Simulation summary

Q: What does HSE06 give for a (11-20) slab of AlPO4-31 (outermost layer O, subsurface AlPO, from the bulk band edges)?
A: The ionization potential (IP) is 9.6 eV.

Task: estimate the HSE06 result for a (1 0 3) slab of Cu2InGaSe4 in I-42m (outermost layer a half layer of Cu, subsurface Se, from the bulk band edges).
Answer: ionization potential (IP) 5.5 eV

Q: What does HSE06 give for a (1 1 0) slab of CsHg5Cl11 in C2/m (outermost layer Cl, subsurface Cl and Hg, from the bulk band edges)?
A: The ionization potential (IP) is 7.9 eV.

Task: estimate the HSE06 result for a (1 1 0) slab of HgZn3S4 in Pmn2_1 (outermost layer HgS, subsurface ZnS, from the bulk band edges).
Answer: ionization potential (IP) 6.5 eV

Q: What does HSE06 give for the (001) surface of Na2YMoO4(PO4) in Ibca (ending in 2 O over Mo, from the bulk band edges)?
A: The ionization potential (IP) is 8.7 eV.

Task: estimate the HSE06 result for the (110) surface of Cd4BeSe5 in I-4 (ending in half a plane of Se over Cd, from the bulk band edges).
Answer: ionization potential (IP) 5.9 eV

Q: What does r²SCAN give for the (110) surface of CuAlTeSe in Cc (ending in Se over Al, Se and Al, from the bulk band edges)?
A: The ionization potential (IP) is 5.2 eV.

Task: estimate the r²SCAN+U result for a (1 1 0) slab of alpha-CoSO4 (outermost layer a half layer of Co, subsurface O, from the bulk band edges).
Answer: ionization potential (IP) 7.1 eV

Q: What does r²SCAN+rVV10 give for a (0 0 1) slab of CdZnSn2As4 in I-4 (outermost layer a half layer of As, subsurface CdSn, from the bulk band edges)?
A: The ionization potential (IP) is 5.1 eV.

Q: What does HSE06 give for the (10-10) surface of ZnS in P3m1 (ending in ZnS (out of Zn3S3) over Zn2S2, from the bulk band edges)?
A: The ionization potential (IP) is 6.8 eV.
Experimentally, ZnS (phase not stated) has an ionisation energy of 7.5 eV.

Task: estimate the r²SCAN+rVV10 result for a (1 0 2) slab of MgZnTe2 in I-42d (outermost layer Te, subsurface Mg2Zn2Te2, from the bulk band edges).
Answer: ionization potential (IP) 5.7 eV

Q: What does r²SCAN give for a (1 1 0) slab of cubic YOF in F-43m (outermost layer YOF, subsurface YOF, from the bulk band edges)?
A: The ionization potential (IP) is 5.8 eV.